First-principles data

The (211) surface of Na2FeN2 (Ibam) was studied in PBEsol, where its work function φ equals 2.45 eV.

Cs$_{2}$Se (cesium selenide) (P4$_{2}$/mnm, No. 136) was studied in r2SCAN, where its net spin moment equals 0.00 Bohr magnetons per atom.